Computed values

crystal	symmetry	method	mean Pb-site bond distance (CN = 6) [Å]
ZnPbO3	C2/m	PBE+D3(BJ)	2.227
SnPbSi2O8	Pm	DFT-PBEsol	2.134
PbWS2Se2	Cm	rVV10	2.963
Pb8S3Se5	P2/m	DFT-PBEsol	3.011